First-principles data

[r2SCAN+rVV10] one Ir adatom on Ir(111) with substitutional Ru at x = 0.25 in the first atomic layer (remark: the added element's arrangement is assumed): nearest Ir neighbor distance in the transition-state geometry of the most favorable hop = 2.40 Å, transition-state height above the clean surface's topmost atom, for the lowest-barrier hop = 1.92 Å, Bader charge at the saddle point of the lowest-barrier hop = -0.09 e, abs(ms) of the adatom from Hirshfeld partitioning, saddle point of the lowest-barrier hop = 1.27 Bohr magnetons